DFT results

PBE gives D8m Cr<sub>5</sub>Si<sub>3</sub> a density ρ of 6.07 g/cm3, an energy relative to competing phases of 46 meV/atom, an atomization energy per atom of 4.59 eV/atom and a DOS at the Fermi level of 0.89 per eV per atom. Experiment gives it a density of 5.82 g/cm³ (T1, tetragonal, calculated from X-ray lattice constants). HSE06 predicts that Ga<sub>5</sub>Dy<sub>7</sub>Ba<sub>18</sub>O<sub>36</sub> (space group P-3, trigonal) has a density ρ of 6.99 g/cm3 and an energy relative to competing phases of 40 meV/atom. r2SCAN predicts that CaH<sub>3</sub>N (space group P2<sub>1</sub>2<sub>1</sub>2<sub>1</sub>, orthorhombic) has a volume of 11.0 Å³ per atom. derived from the RPA on formation and cohesion (on PBEsol's orbitals) gives Y3GaO6 (space group Cmc21) a formation energy per oxygen atom in the random phase approximation of -5.75 eV.